First-principles data

Compound, Space group, System, Theory, Remark, Result
GaIn4PAs4, R3m, +4.5% biaxial strain in the (0001) plane, HISS, -, theoretical E_g 0.48 eV
AlNiCo2, P4/mmm, at 12 GPa, DFT (r2SCAN), without LO-TO splitting, top zone-centre optical mode 391 cm-1